Relaxed structures from a DFT study of a Ga vacancy near the interface of SiO2 on GaN(1-100)

They can include metastable forms and reference structures, such as a clean host or a free molecule. Learned potentials proposed many of the starting structures, and made any amorphous part.

A periodic cell (Ga79H4N80O70Si35, charge +2, net moment 1 μB), relaxed in r2SCAN:
268
Lattice="12.7344 0 0 0 10.3688 0 -0.7418 0.9081 25.2844" pbc="T T T"
N 10.871 4.72 0.427
Ga 10.883 2.757 0.622
N 4.537 4.858 0.638
Ga 10.916 7.961 0.644
Ga 1.372 8.063 0.611
N 1.426 10.053 0.64
Ga 1.359 2.808 0.75
N 7.687 4.625 0.7
N 1.361 4.756 0.695
Ga 7.714 8.044 0.689
N 10.836 9.911 0.667
Ga 4.548 2.907 0.814
Ga 4.524 8.076 0.798
N 4.595 10.031 0.844
N 7.685 10.012 0.926
Ga 7.704 2.724 0.962
Ga 12.488 0.253 1.526
Ga 9.303 5.401 1.503
Ga 12.45 5.453 1.456
Ga 6.14 5.449 1.633
Ga 2.94 5.497 1.598
N 9.325 7.345 1.634
N 12.522 7.401 1.611
Ga 9.337 0.224 1.734
Ga 2.961 0.292 1.707
N 2.942 2.245 1.73
N 12.45 2.206 1.687
N 2.896 7.436 1.686
N 6.139 7.391 1.684
Ga 6.122 0.285 1.838
N 6.077 2.223 1.835
N 9.397 2.171 1.777
N 9.288 4.812 3.397
N 12.477 4.808 3.365
Ga 12.506 8.013 3.441
N 12.48 10.009 3.429
Ga 2.923 2.865 3.544
Ga 9.262 2.888 3.519
Ga 12.499 2.883 3.506
N 2.934 4.817 3.452
N 6.117 4.825 3.488
Ga 2.922 8.034 3.506
Ga 6.13 8.022 3.512
Ga 9.338 7.991 3.467
N 2.942 9.991 3.521
Ga 6.082 2.88 3.59
N 6.131 9.967 3.618
N 9.363 9.972 3.564
Ga 10.893 5.394 4.289
Ga 1.339 0.239 4.398
Ga 7.745 0.244 4.446
N 7.714 2.204 4.426
Ga 1.33 5.436 4.354
Ga 4.517 5.459 4.4
Ga 7.717 5.477 4.366
N 10.934 7.338 4.42
N 1.332 7.385 4.428
N 4.522 7.4 4.428
N 7.745 7.41 4.418
Ga 10.945 0.245 4.459
Ga 4.522 0.255 4.466
N 1.292 2.197 4.466
N 4.5 2.21 4.473
N 10.8 2.381 4.734
N 10.578 2.99 6.025
N 10.782 4.424 6.12
Ga 7.716 2.89 6.199
N 1.333 4.729 6.2
N 4.545 4.799 6.238
N 7.723 4.817 6.205
Ga 10.979 8.005 6.245
N 1.393 9.961 6.238
Ga 1.319 2.758 6.33
Ga 4.552 2.849 6.279
Ga 1.368 7.996 6.264
Ga 4.545 8.021 6.267
Ga 7.767 8.031 6.255
N 4.572 9.97 6.279
N 7.812 10.007 6.279
N 11.038 9.99 6.264
N 9.579 2.383 6.893
Ga 9.443 0.263 7.107
N 9.387 7.343 7.13
Ga -0.119 0.302 7.205
N 2.975 2.175 7.168
N 6.201 2.203 7.153
Ga -0.199 5.34 7.166
Ga 2.944 5.414 7.151
Ga 9.294 5.395 7.152
Ga 6.136 5.454 7.156
N 12.516 7.294 7.191
N 2.95 7.367 7.201
N 6.159 7.399 7.161
Ga 2.987 10.59 7.187
Ga 6.175 10.61 7.167
Ga -0.132 2.746 8.888
N 9.397 10.004 8.929
Ga 3.01 2.817 8.992
Ga 6.205 2.851 8.985
Ga 9.445 2.882 8.98
N -0.213 4.716 8.966
N 2.973 4.773 8.971
N 6.19 4.801 8.98
N 9.374 4.799 8.974
Ga 6.159 8.022 9.011
Ga 9.397 8.016 8.97
N -0.158 9.942 8.989
N 2.994 9.947 9
N 6.18 9.969 8.976
Ga -0.155 7.984 9.056
Ga 2.976 8.004 9.068
N 7.796 7.369 9.838
N 1.417 2.143 9.859
N 4.622 2.175 9.859
N 7.832 2.218 9.855
N 11.003 2.177 9.852
Ga 1.394 5.425 9.911
Ga 4.577 5.435 9.884
Ga 7.781 5.418 9.936
Ga 10.956 5.404 9.948
N 10.972 7.357 9.933
Ga 4.588 10.583 9.92
Ga 7.779 10.626 9.851
Ga 10.986 10.585 9.9
N 4.574 7.381 9.976
Ga 1.429 10.548 9.963
N 1.413 7.37 10.068
Ga 1.404 2.851 11.641
Ga 7.803 8.033 11.64
N 7.762 9.981 11.642
Ga 4.587 2.836 11.667
Ga 10.996 2.836 11.743
N 1.379 4.81 11.709
N 4.585 4.792 11.674
N 4.565 9.947 11.727
N 10.98 9.938 11.703
Ga 7.761 2.831 11.777
N 7.813 4.769 11.769
N 10.931 4.779 11.778
Ga 10.987 7.987 11.777
N 1.419 9.905 11.769
Ga 4.597 8.014 11.857
Ga 1.44 7.989 12.041
N 2.982 2.208 12.503
N -0.138 2.124 12.594
N 9.385 2.137 12.585
Ga 6.174 5.373 12.648
N 6.281 7.326 12.594
N 9.347 7.409 12.636
Ga 9.361 10.572 12.582
N 6.143 2.133 12.685
Ga 3.008 5.401 12.659
Ga -0.173 10.526 12.697
Ga 6.173 10.539 12.658
Ga 2.997 10.598 12.733
Ga -0.191 5.351 12.754
Ga 9.364 5.428 12.81
N -0.223 7.301 12.903
N 3.12 7.354 13.103
H 9.421 2.429 13.567
Si 0.054 2.734 14.244
Si 2.923 2.843 14.155
O -0.178 4.315 14.241
O 2.899 4.43 14.15
O 6.028 4.397 14.164
O 6.129 9.528 14.172
O 9.189 9.763 14.17
H 2.923 10.261 14.207
Si 5.804 2.824 14.31
Si 6.398 7.955 14.252
Si 9.242 8.167 14.254
O -0.206 9.592 14.261
Si 12.173 8.054 14.524
O 9.461 5.013 14.572
O 1.533 2.271 14.759
O 4.315 2.334 14.782
O 5.233 7.059 14.924
Si 3.656 7.468 14.909
O 7.854 7.584 14.88
O 10.625 7.731 14.934
O 11.666 1.893 15.039
O 6.719 2.127 15.401
O 3.72 8.906 15.69
O 0.19 7.358 15.757
O 2.875 6.43 15.857
Si 9.358 4.695 16.156
O 7.899 4.119 16.509
Si 11.37 2.273 16.587
O 10.384 3.519 16.564
Si 7.279 2.676 16.817
O 8.249 1.452 17.143
O 0.034 2.714 17.25
O 9.618 5.867 17.234
Si 3.908 9.166 17.304
O 10.78 1.017 17.405
Si 0.111 7.576 17.383
Si 2.802 6.408 17.496
O 0.41 9.156 17.561
O 2.798 10.294 17.653
O 1.258 6.578 17.945
O 6.276 2.918 18.042
O 3.639 7.709 17.978
O 5.296 9.638 18.014
Si 9.368 1.068 18.201
O 3.44 5.091 18.172
O 11.485 7.283 18.179
Si 1.436 9.989 18.479
Si 10.119 6.537 18.614
Si 0.428 2.507 18.805
O 9.049 10.023 18.831
O 0.801 0.965 19.062
O 1.641 3.469 19.11
O 8.942 7.51 19.137
O 9.413 2.246 19.314
Si 3.106 4.013 19.346
O 4.145 2.789 19.387
Si 5.733 2.552 19.511
Si 5.635 9.85 19.615
O 1.823 9.01 19.681
O 11.944 2.938 19.754
O 6.055 1.02 19.866
O 10.433 5.597 19.924
Si 8.554 8.893 19.853
O 6.94 8.976 20.06
Si 10.587 2.401 20.422
O 4.309 9.558 20.528
O 6.382 3.446 20.71
O 3.133 4.662 20.819
Si 2.904 8.787 20.838
O 3.27 7.236 20.926
O 10.872 0.921 20.978
O 8.156 5.355 21.162
O 5.465 5.853 21.229
O 9.415 9.084 21.237
Si 9.755 5.084 21.31
O 10.076 3.503 21.486
Si 6.676 4.809 21.52
Si 3.863 5.892 21.521
O 12.049 8.998 21.795
Si 10.698 9.915 21.802
O 2.058 9.188 22.155
O 10.332 5.773 22.707
Si 0.576 9.311 22.795
O 3.468 5.796 23.11
O 0.286 10.895 23.142
O 6.68 4.689 23.155
O 10.512 10.427 23.33
O 8.202 11.071 23.846
O 2.59 0.932 23.885
O 5.411 11.112 23.918
O 8.251 6.626 23.972
Si 9.86 6.479 24.085
Si 6.874 5.861 24.235
O 5.608 6.838 24.157
O 0.541 8.451 24.169
Si 9.741 1.056 24.292
Si 1.05 1.315 24.288
O 10.097 2.62 24.407
O 0.711 2.871 24.434
Si 4.01 6.639 24.357
O 10.439 7.929 24.387
Si 4.004 1.333 24.515
O 3.447 8.119 24.524
H 7.035 8.757 24.468
Si 6.852 1.202 24.558
O 4.054 2.928 24.565
O 6.973 2.774 24.69
H 0.658 5.972 25.001

A periodic cell (Ga79H4N80O70Si35, charge +2, net moment 1 μB), relaxed in r2SCAN:
268
Lattice="12.7344 0 0 0 10.3688 0 -0.7418 0.9081 25.2844" pbc="T T T"
N 10.903 4.705 0.411
Ga 10.918 2.731 0.585
N 1.41 4.747 0.649
N 4.582 4.841 0.614
Ga 10.941 7.938 0.644
Ga 1.405 8.041 0.594
N 10.863 9.891 0.639
N 1.478 10.029 0.584
Ga 1.429 2.795 0.652
N 7.72 4.61 0.695
Ga 7.746 8.016 0.686
Ga 4.605 2.882 0.788
Ga 4.56 8.062 0.798
N 4.634 10.014 0.821
Ga 7.738 2.7 0.941
N 7.709 9.984 0.901
Ga 12.496 5.424 1.444
Ga 12.535 0.232 1.479
N 12.538 2.185 1.54
Ga 9.343 5.363 1.53
Ga 6.175 5.426 1.645
Ga 2.977 5.479 1.582
N 9.35 7.307 1.62
N 12.56 7.371 1.576
Ga 9.359 0.206 1.72
Ga 2.996 0.28 1.681
N 2.994 2.232 1.671
N 9.419 2.154 1.729
N 2.929 7.419 1.667
N 6.168 7.368 1.682
Ga 6.158 0.264 1.832
N 6.12 2.204 1.829
N 12.52 4.784 3.331
Ga 12.565 2.833 3.37
N 2.976 4.807 3.427
N 9.341 4.776 3.412
Ga 12.545 7.993 3.409
N 12.542 9.951 3.363
Ga 9.34 2.841 3.527
Ga 2.979 2.851 3.488
N 6.155 4.798 3.492
Ga 2.947 8.023 3.493
Ga 6.161 7.998 3.516
Ga 9.348 7.957 3.454
N 9.351 9.91 3.521
N 2.972 9.979 3.494
Ga 6.148 2.85 3.6
N 6.154 9.946 3.61
N 10.976 2.092 4.168
Ga 1.36 5.429 4.327
Ga 10.952 5.403 4.297
Ga 1.355 0.242 4.358
Ga 4.543 0.243 4.449
Ga 7.777 0.219 4.448
Ga 10.971 0.168 4.375
N 1.369 2.199 4.367
Ga 4.549 5.442 4.391
Ga 7.766 5.424 4.387
N 1.363 7.374 4.413
N 4.543 7.386 4.426
N 7.763 7.362 4.423
N 10.962 7.361 4.38
N 4.54 2.197 4.456
N 7.771 2.18 4.45
Ga 1.327 2.839 6.191
N 1.365 4.79 6.187
N 4.554 4.794 6.239
N 7.751 4.782 6.234
N 10.93 4.993 6.192
Ga 1.367 8.014 6.241
Ga 10.949 7.978 6.231
N 10.943 9.94 6.221
N 1.359 9.965 6.211
Ga 4.545 2.841 6.261
Ga 7.778 2.835 6.26
Ga 4.545 8.016 6.259
Ga 7.757 8.003 6.252
N 7.763 9.95 6.277
N 4.543 9.966 6.279
N 2.939 2.195 7.142
Ga 2.948 5.428 7.124
Ga 6.157 5.422 7.143
Ga 2.936 10.613 7.139
Ga 6.159 10.608 7.141
Ga 12.503 10.612 7.133
N -0.125 2.144 7.214
N 6.151 2.194 7.166
Ga -0.197 5.409 7.152
Ga 9.325 5.399 7.173
N -0.195 7.372 7.214
N 2.949 7.381 7.207
N 6.144 7.372 7.173
N 9.353 7.364 7.176
Ga 9.374 10.604 7.153
N 9.214 2.132 7.289
Ga 2.942 2.837 8.95
Ga 6.172 2.839 8.982
Ga 9.341 2.835 9.039
Ga 12.467 2.837 8.961
N -0.234 4.788 9.003
N 2.943 4.793 8.975
N 6.164 4.791 9
N 9.34 4.782 9.025
Ga -0.205 8.003 9.05
Ga 2.946 8.02 9.044
Ga 6.147 8.009 8.996
Ga 9.357 8.008 8.998
N -0.23 9.948 8.998
N 2.946 9.971 9.001
N 6.155 9.96 8.982
N 9.351 9.957 9.008
Ga 4.572 10.6 9.841
N 1.357 2.175 9.874
N 4.554 2.183 9.87
Ga 1.356 5.447 9.896
Ga 4.551 5.439 9.857
Ga 7.755 5.404 9.949
N 7.747 7.356 9.893
Ga 1.339 10.591 9.873
Ga 7.744 10.629 9.875
Ga 10.931 10.606 9.92
N 7.723 2.213 9.989
N 10.924 2.194 9.971
Ga 10.919 5.409 9.959
N 4.542 7.392 9.984
N 10.94 7.36 9.972
N 1.389 7.395 10.085
Ga 1.328 2.885 11.627
Ga 4.582 2.874 11.646
N 1.337 4.83 11.722
N 4.555 4.815 11.679
Ga 7.755 8.031 11.67
N 4.554 9.947 11.736
N 7.709 9.979 11.687
Ga 7.715 2.847 11.828
Ga 10.922 2.849 11.791
N 7.771 4.788 11.832
N 10.896 4.794 11.824
Ga 4.579 7.996 11.826
Ga 10.928 7.996 11.784
N 1.375 9.914 11.791
N 10.945 9.946 11.756
Ga 1.364 7.969 11.984
Ga 2.965 10.722 12.314
N 2.946 2.224 12.519
N -0.171 2.138 12.627
Ga 2.961 5.368 12.626
Ga 9.314 10.591 12.604
N 6.076 2.164 12.74
N 9.327 2.152 12.669
Ga 6.139 5.38 12.678
N 6.214 7.347 12.677
N 9.298 7.431 12.686
Ga -0.234 10.55 12.724
Ga 6.164 10.584 12.681
Ga -0.239 5.354 12.779
Ga 9.337 5.448 12.831
N -0.258 7.314 12.927
N 3.076 7.348 13.087
H 9.357 2.416 13.656
Si 2.885 2.84 14.182
O 2.876 4.422 14.152
O 5.886 4.431 14.217
O 6.035 9.601 14.218
O 9.127 9.802 14.208
Si 0.035 2.732 14.261
O -0.139 4.318 14.279
Si 6.348 8.034 14.298
Si 9.201 8.207 14.284
O -0.092 9.597 14.294
Si 5.733 2.844 14.35
Si 12.16 8.078 14.531
O 9.521 5.079 14.605
O 1.516 2.215 14.773
O 4.251 2.287 14.822
Si 3.553 7.41 14.798
O 7.798 7.65 14.928
O 10.609 7.823 14.959
O 11.65 1.892 15.063
O 5.134 7.27 15.075
O 6.659 2.17 15.444
H 2.614 9.53 15.512
O 3.447 9.026 15.57
O 2.784 6.453 15.813
O 0.164 7.379 15.78
Si 9.4 4.725 16.172
O 7.929 4.15 16.475
Si 11.378 2.28 16.613
O 10.418 3.545 16.602
Si 7.3 2.723 16.822
O 8.276 1.495 17.117
O 0.07 2.686 17.247
O 9.65 5.887 17.26
O 10.791 1.027 17.436
Si 0.088 7.61 17.4
Si 3.906 9.22 17.373
Si 2.78 6.408 17.458
O 0.399 9.199 17.556
O 2.756 10.322 17.574
O 3.696 7.711 17.829
O 1.272 6.645 17.958
O 5.296 9.697 17.998
O 6.333 2.988 18.068
O 3.432 5.106 18.123
Si 9.361 1.08 18.204
O 11.489 7.321 18.225
Si 1.416 10.017 18.492
Si 10.129 6.544 18.653
Si 0.441 2.531 18.814
O 9.009 10.022 18.787
O 0.845 0.994 19.104
O 1.653 3.501 19.103
O 8.939 7.509 19.15
O 9.399 2.241 19.331
O 4.166 2.804 19.332
Si 3.127 4.03 19.327
Si 5.758 2.593 19.516
O 1.91 9.002 19.61
Si 5.664 9.888 19.632
O 11.935 2.958 19.723
O 6.085 1.052 19.838
Si 8.564 8.903 19.848
O 10.461 5.601 19.944
O 6.942 8.983 20.044
Si 10.596 2.395 20.421
O 4.319 9.599 20.498
O 6.378 3.452 20.735
O 3.187 4.687 20.785
O 3.355 7.241 20.837
Si 2.939 8.779 20.826
O 10.919 0.905 20.922
O 8.19 5.332 21.158
O 5.518 5.868 21.217
O 9.429 9.111 21.212
Si 9.788 5.077 21.337
O 10.107 3.492 21.489
Si 6.71 4.812 21.545
Si 3.919 5.911 21.509
O 12.067 8.981 21.758
Si 10.729 9.917 21.785
O 2.06 9.134 22.109
O 10.375 5.764 22.711
Si 0.586 9.281 22.782
O 3.49 5.834 23.075
O 0.336 10.87 23.094
O 6.701 4.678 23.164
O 10.552 10.442 23.294
O 2.652 0.878 23.829
O 8.227 11.038 23.817
O 8.282 6.6 23.936
O 5.448 11.078 23.879
Si 9.889 6.47 24.098
O 5.641 6.825 24.124
O 0.564 8.419 24.142
Si 1.118 1.283 24.243
Si 6.908 5.855 24.248
Si 9.758 1.04 24.279
O 0.816 2.848 24.338
O 10.098 2.606 24.357
Si 4.048 6.637 24.355
O 10.448 7.933 24.36
Si 6.879 1.171 24.541
Si 4.048 1.302 24.492
O 4.092 2.899 24.531
O 3.486 8.118 24.508
H 7.057 8.727 24.463
O 6.986 2.745 24.663
H 0.703 6.001 24.969

A periodic cell (Ga79H4N80O70Si35, charge +2, net moment 1 μB), relaxed in r2SCAN:
268
Lattice="12.7344 0 0 0 10.3688 0 -0.7418 0.9081 25.2844" pbc="T T T"
N 10.907 4.676 0.415
Ga 11.05 2.717 0.545
N 1.535 10.034 0.53
Ga 1.515 2.82 0.566
N 1.43 4.77 0.617
N 4.585 4.857 0.645
Ga 10.955 7.913 0.62
Ga 1.421 8.047 0.561
N 10.902 9.864 0.62
Ga 7.745 8.004 0.677
Ga 4.625 2.915 0.841
N 7.733 4.587 0.76
Ga 4.57 8.075 0.793
N 4.671 10.034 0.802
N 7.743 9.982 0.933
Ga 7.741 2.746 1.149
Ga 12.592 0.235 1.429
N 12.671 2.183 1.431
Ga 12.51 5.429 1.435
N 12.576 7.372 1.547
Ga 9.367 5.367 1.552
Ga 2.97 5.499 1.591
N 9.351 7.301 1.604
Ga 9.413 0.112 1.744
Ga 3.014 0.289 1.665
N 3.021 2.241 1.671
Ga 6.163 5.451 1.681
N 2.936 7.439 1.656
N 6.171 7.385 1.696
Ga 6.171 0.24 1.859
N 6.132 2.186 1.907
N 9.846 2.017 2.04
Ga 12.497 2.844 3.23
N 12.473 4.788 3.306
N 12.521 9.964 3.314
N 2.931 4.814 3.426
Ga 12.518 8.003 3.384
N 10.706 2.012 3.452
Ga 2.899 2.861 3.486
N 6.104 4.803 3.515
N 9.287 4.849 3.451
Ga 9.311 7.917 3.464
Ga 2.914 8.037 3.488
Ga 6.125 8.007 3.539
N 9.276 9.849 3.528
N 2.936 9.997 3.479
N 6.107 9.952 3.631
Ga 6.063 2.863 3.677
Ga 9.188 3.01 3.808
Ga 1.308 0.249 4.345
Ga 10.904 0.162 4.265
N 1.241 2.212 4.338
Ga 1.309 5.437 4.324
Ga 10.946 5.427 4.382
Ga 4.491 5.452 4.412
Ga 7.689 5.461 4.441
N 1.33 7.385 4.398
N 4.501 7.396 4.431
N 7.716 7.375 4.442
N 10.946 7.39 4.351
Ga 7.736 0.201 4.474
Ga 4.491 0.25 4.464
N 4.447 2.205 4.479
N 7.673 2.175 4.526
N 10.895 10.008 6.149
Ga 1.276 2.88 6.164
N 1.322 4.814 6.18
N 10.912 4.871 6.172
Ga 1.322 8.02 6.237
Ga 10.909 8.001 6.206
N 1.32 9.977 6.195
Ga 4.473 2.858 6.29
N 4.505 4.808 6.253
N 7.704 4.786 6.258
Ga 4.502 8.024 6.272
Ga 7.723 8.012 6.281
N 4.49 9.975 6.288
N 7.704 9.951 6.292
Ga 7.717 2.83 6.372
Ga 9.318 0.292 7.147
N 2.858 2.208 7.143
Ga 2.893 5.445 7.135
Ga 9.366 5.374 7.124
Ga 12.433 5.418 7.112
Ga 2.882 10.624 7.145
Ga 12.45 10.591 7.114
N -0.112 2.132 7.245
N 6.051 2.201 7.196
Ga 6.117 5.431 7.164
N 2.905 7.397 7.212
N 6.097 7.382 7.186
N 9.326 7.377 7.162
N 12.498 7.406 7.205
Ga 6.106 10.62 7.156
N 9.192 2.148 7.271
Ga 6.117 2.845 9.009
Ga 9.298 2.839 8.992
Ga 2.884 2.852 8.957
Ga 12.413 2.872 8.986
N 2.901 4.807 8.985
N 6.116 4.799 9.019
N 9.305 4.794 9.013
N 12.465 4.813 8.996
Ga -0.241 8.014 9.043
Ga 6.105 8.019 9.008
Ga 9.328 8.013 8.977
N 2.9 9.984 9.01
N 6.105 9.972 9.003
N 9.318 9.958 8.998
N 12.463 9.964 8.988
Ga 2.899 8.03 9.053
Ga 7.721 10.65 9.849
N 1.304 2.192 9.88
N 4.492 2.192 9.89
Ga 4.506 5.45 9.873
Ga 7.73 5.41 9.932
Ga 10.877 5.421 9.947
Ga 1.31 5.466 9.904
N 7.714 7.364 9.883
Ga 1.291 10.607 9.885
Ga 4.517 10.612 9.854
Ga 10.886 10.621 9.91
N 7.676 2.226 10.003
N 10.875 2.207 9.968
N 4.5 7.405 9.999
N 10.905 7.373 9.97
N 1.349 7.414 10.094
Ga 1.291 2.906 11.636
Ga 7.743 8.038 11.649
Ga 4.517 2.893 11.661
N 4.511 4.833 11.704
N 1.312 4.851 11.734
N 7.682 9.985 11.675
Ga 7.687 2.866 11.822
Ga 10.883 2.865 11.782
N 7.739 4.807 11.834
N 10.866 4.809 11.817
Ga 4.511 7.982 11.846
Ga 10.909 8.01 11.778
N 1.334 9.931 11.796
N 4.506 9.943 11.786
N 10.902 9.961 11.752
Ga 1.342 7.986 12.007
Ga 2.909 10.723 12.384
N 2.9 2.23 12.537
N -0.214 2.16 12.624
Ga 6.128 10.619 12.561
Ga 9.287 10.604 12.607
N 6.036 2.163 12.737
N 9.289 2.163 12.676
Ga 2.919 5.412 12.675
Ga 6.103 5.365 12.682
N 6.201 7.379 12.671
N 9.271 7.441 12.683
Ga -0.277 10.574 12.724
Ga -0.273 5.378 12.778
Ga 9.317 5.452 12.826
N -0.293 7.337 12.93
N 3.048 7.38 13.107
H 9.331 2.436 13.661
Si 2.837 2.852 14.201
O 2.861 4.43 14.175
O 5.911 4.394 14.226
O 9.009 9.795 14.204
Si -0.01 2.76 14.257
O -0.175 4.346 14.277
Si 6.354 7.885 14.314
Si 9.182 8.203 14.276
O -0.199 9.637 14.289
O 6.143 9.587 14.279
Si 5.693 2.817 14.356
Si 12.13 8.106 14.537
O 9.541 5.104 14.601
O 1.461 2.242 14.777
O 4.209 2.287 14.827
Si 3.532 7.52 14.874
O 5.131 7.148 15.022
O 7.799 7.609 14.96
O 10.575 7.85 14.968
H 6.532 10.103 15.011
O 11.591 1.934 15.053
O 6.582 2.042 15.441
O 3.566 9.023 15.557
O 2.758 6.479 15.816
O 0.124 7.393 15.775
Si 9.375 4.7 16.153
O 7.925 4.024 16.316
Si 11.369 2.293 16.617
O 10.428 3.578 16.645
Si 7.277 2.649 16.791
O 8.23 1.405 17.102
O 0.069 2.662 17.244
Si 3.804 9.232 17.208
O 9.481 5.847 17.279
O 10.766 1.028 17.405
Si 0.027 7.593 17.4
Si 2.725 6.445 17.461
O 0.294 9.177 17.611
O 2.686 10.326 17.598
O 3.59 7.76 17.854
O 5.225 9.691 17.878
O 1.198 6.615 17.95
O 6.366 3.013 18.051
O 3.377 5.138 18.136
Si 9.347 1.035 18.184
O 11.405 7.243 18.171
Si 1.367 9.99 18.494
Si 10.05 6.497 18.645
Si 0.424 2.502 18.818
O 9.046 9.962 18.756
O 0.788 0.966 19.128
O 1.629 3.476 19.128
O 8.884 7.467 19.184
O 9.361 2.196 19.312
O 4.159 2.84 19.277
Si 3.094 4.044 19.318
Si 5.736 2.583 19.475
Si 5.6 9.868 19.499
O 1.821 8.969 19.633
O 6.035 1.031 19.735
O 11.893 2.948 19.694
Si 8.526 8.887 19.831
O 10.395 5.549 19.934
O 6.901 8.995 19.951
Si 10.568 2.364 20.394
O 4.284 9.581 20.413
O 6.353 3.395 20.737
O 3.168 4.662 20.799
O 3.368 7.219 20.83
Si 2.922 8.752 20.777
O 10.904 0.881 20.903
O 8.15 5.276 21.22
O 9.395 9.107 21.202
Si 9.753 5.026 21.338
O 5.503 5.81 21.292
O 10.069 3.441 21.481
Si 3.894 5.888 21.523
Si 6.677 4.73 21.585
O 12.072 8.97 21.736
Si 10.722 9.889 21.756
O 2.089 9.097 22.107
O 10.364 5.712 22.708
Si 0.606 9.265 22.746
O 3.463 5.833 23.096
O 0.404 10.864 23.058
O 6.673 4.537 23.217
O 10.586 10.409 23.278
O 2.754 0.929 23.784
O 8.275 11.075 23.814
O 5.574 0.909 23.907
O 8.264 6.501 23.951
Si 9.875 6.42 24.089
O 0.559 8.412 24.117
Si 1.2 1.289 24.185
O 5.66 6.736 24.159
Si 9.822 1.025 24.264
O 10.2 2.583 24.34
O 0.93 2.861 24.266
Si 6.904 5.74 24.277
O 10.409 7.894 24.339
Si 4.057 6.622 24.366
H 7.013 8.735 24.449
Si 4.117 1.373 24.499
O 3.542 8.121 24.505
Si 7.001 1.247 24.62
O 4.182 2.969 24.582
O 7.398 2.779 24.952
H 0.723 6.062 24.951
